First-principles data

BaSr3Zr4O12 (space group P4/mmm) was studied in r²SCAN, where its atomic volume equals 14.4 A^3/atom.